Computed values

At the r2SCAN+rVV10 with HSE06 band edges level, a H interstitial defect in As3 Br1 Hg2 (C2/c) (Δμ at the growth limit of lowest defect ΔHf) shows a formation energy with Fermi level at valence band top (charge +1) of 0.47 eV and a formation energy with Fermi level at valence band top (charge -1) of 3.00 eV.